First-principles data

1. transformation of H$_{2}$O$_{2}$ plus SiH(SiH$_{3}$)$_{2}$(OSiH$_{3}$) into H$_{2}$O plus SiH(SiH$_{3}$)(OSiH$_{3}$)$_{2}$ under aqueous conditions, 1 M undissociated species in pure water, implicit solvent only: r2SCAN-D4/SMD//B3LYP-D4 (remark: checked against only a few measurements) Gibbs free energy of reaction at 25 °C -515.2 kJ mol⁻¹
2. the aqueous reaction H2O2 + Si(OH)2(GeH3)2 → H2O + Si(OH)2(GeH3)(OGeH3), undissociated molecules at 1 mol/L in pure water, no explicit solvent: ωB97M-V/C-PCM//B3LYP-D4 (remark: checked against only a few measurements) Gibbs free energy of reaction at 25 °C -467.3 kJ mol⁻¹
3. the aqueous reaction HF + Si(NH2)3(NHSi(OH)3) → SiF(NH2)3 + Si(OH)3(NH2), undissociated molecules at 1 mol/L in pure water, no explicit solvent: PBE0-D3(BJ)/SMD//B3LYP-D4 (remark: checked against only a few measurements; the continuum hydrates HF too weakly) Gibbs free energy of reaction at 25 °C -76.2 kJ mol⁻¹
4. aqueous reaction CH3C(O)OOH + H16OSi10 (SMILES O[SiH]1[SiH]2[SiH2][SiH]3[SiH2][SiH]([SiH2]2)[SiH2][SiH]1[SiH2]3) → CH3COOH + H16O2Si10 (SMILES O[SiH]1O[SiH]2[SiH2][SiH]3[SiH2][SiH]([SiH2]2)[SiH2][SiH]1[SiH2]3), 1 M undissociated species in pure water, implicit solvent only: ωB97M-V/SMD//B3LYP-D4 (remark: checked against only a few measurements) Gibbs free energy of reaction at 25 °C -502.6 kJ mol⁻¹, ΔE$_{rxn}$ (electronic) -510.3 kJ mol⁻¹
5. aqueous reaction HF + H16Si10 (SMILES [SiH2]1[SiH]2[SiH2][SiH]3[SiH2][SiH]1[SiH2][SiH]([SiH2]2)[SiH2]3) → H15FSi10 (SMILES F[SiH]1[SiH]2[SiH2][SiH]3[SiH2][SiH]([SiH2]2)[SiH2][SiH]1[SiH2]3) + H2, 1 M undissociated species in pure water, implicit solvent only: LC-ωPBE-D3(BJ)/SMD//B3LYP-D4 (remark: checked against only a few measurements; the continuum hydrates HF too weakly) Gibbs free energy of reaction at 25 °C -69.3 kJ mol⁻¹
6. aqueous reaction C6H18O3Si3 (SMILES C[Si]1(C)O[Si](C)(C)O[Si](C)(C)O1) + H2O → Si(OH)(CH3)2(OSi(CH3)2(OSi(OH)(CH3)2)), 1 M undissociated species in pure water, implicit solvent only: DLPNO-CCSD(T)/CBS//B3LYP-D4 plus ωB97M-V/SMD solvation (remark: checked against only a few measurements) Gibbs free energy of reaction at 25 °C 21.1 kJ mol⁻¹
7. the aqueous reaction Si(OH)(CH3)(OSiH3)2 + H2O → CH4 + Si(OH)2(OSiH3)2, undissociated molecules at 1 mol/L in pure water, no explicit solvent: LC-ωPBE-D3(BJ)/SMD//B3LYP-D4 (remark: checked against only a few measurements) Gibbs free energy of reaction at 25 °C -90.8 kJ mol⁻¹
8. aqueous reaction H3PO4 + H8O7Si5 (SMILES O[Si]12O[SiH2]O[SiH](O[SiH2]O1)O[SiH2]O2) → H11O11PSi5 (SMILES O=P(O)(O)O[Si]1(O)O[SiH2]O[SiH](O[SiH2]O)O[SiH2]O1), 1 M undissociated species in pure water, implicit solvent only: LC-ωPBE-D3(BJ)/SMD//B3LYP-D4 (remark: checked against only a few measurements) Gibbs free energy of reaction at 25 °C 14.3 kJ mol⁻¹
9. the aqueous reaction HF + Si(GeH3)3(OSiH3) → SiF(GeH3)2(OSiH3) + GeH4, undissociated molecules at 1 mol/L in pure water, no explicit solvent: ωB97M-V/C-PCM//B3LYP-D4 (remark: checked against only a few measurements) Gibbs free energy of reaction at 25 °C -119.3 kJ mol⁻¹
10. the aqueous reaction CH3C(O)OOH + Si(OH)(AsH2)(SiH3)2 → CH3COOH + Si(OH)(AsH2)(SiH3)(OSiH3), undissociated molecules at 1 mol/L in pure water, no explicit solvent: LC-ωPBE-D3(BJ)/SMD//B3LYP-D4 (remark: checked against only a few measurements) Gibbs free energy of reaction at 25 °C -516.0 kJ mol⁻¹
11. reaction H$_{2}$O + Ge(OH)$_{3}$(NHGe(OH)$_{3}$) → Ge(OH)$_{3}$(NH$_{2}$) + Ge(OH)$_{4}$ in aqueous solution, 1 M undissociated species in pure water, implicit solvent only: PBE0-D3(BJ)/SMD//B3LYP-D4 (remark: checked against only a few measurements) Gibbs free energy of reaction at 25 °C -20.3 kJ mol⁻¹
12. transformation of HCl plus Zr(OH)$_{3}$(NHZrF$_{3}$) into ZrF$_{3}$Cl plus Zr(OH)$_{3}$(NH$_{2}$) under aqueous conditions, 1 M undissociated species in pure water, implicit solvent only: ωB97M-V/SMD//B3LYP-D4 (remark: checked against only a few measurements) Gibbs free energy of reaction at 25 °C -75.7 kJ mol⁻¹, ΔE$_{rxn}$ (electronic) -88.8 kJ mol⁻¹
13. transformation of HF plus Si(OH)$_{3}$(OSiF$_{3}$) into SiF$_{4}$ plus Si(OH)$_{4}$ under aqueous conditions, 1 M undissociated species in pure water, implicit solvent only: ωB97M-V/C-PCM//B3LYP-D4 (remark: checked against only a few measurements) Gibbs free energy of reaction at 25 °C -8.7 kJ mol⁻¹
14. transformation of CH$_{3}$C(O)OOH plus SiH(SiH$_{3}$)$_{2}$(OSiH$_{3}$) into CH$_{3}$COOH plus SiH(SiH$_{3}$)(OSiH$_{3}$)$_{2}$ under aqueous conditions, 1 M undissociated species in pure water, implicit solvent only: ωB97M-V/SMD//B3LYP-D4 (remark: checked against only a few measurements) Gibbs free energy of reaction at 25 °C -531.5 kJ mol⁻¹, ΔE$_{rxn}$ (electronic) -538.3 kJ mol⁻¹
15. reaction HF + Si(OH)$_{3}$(OAl(OH)$_{2}$(H$_{2}$O)) → Si(OH)$_{4}$ + AlF(OH)$_{2}$(H$_{2}$O) in aqueous solution, 1 M undissociated species in pure water, implicit solvent only: PBE0-D3(BJ)/SMD//B3LYP-D4 (remark: checked against only a few measurements; the continuum hydrates HF too weakly) Gibbs free energy of reaction at 25 °C -37.3 kJ mol⁻¹
16. transformation of Nb(O)(OH)2(ONb(O)(OH)2) into Nb(O)F(OH)2 and Nb(O)(OH)3 by reaction with HF under aqueous conditions, undissociated solutes at 1 mol L⁻¹ in pure water, no explicit solvent molecules: ωB97M-V/C-PCM//B3LYP-D4 (remark: checked against only a few measurements) Gibbs free energy of reaction at 25 °C -24.3 kJ mol⁻¹